Q: What does HSE06 give for carbon on oxygen's site with extra hydrogen near the interface of amorphous SiO2 on amorphous InGaZnO4, model 2 (1.9 Å into the amorphous InGaZnO4 from interface 1) (remark: one site in one model; its depth differs with its charge; this method missed its lab check)?
A: The isotropic C-13 hyperfine coupling of the atom with the most spin (charge state 0) is 41.8 MHz.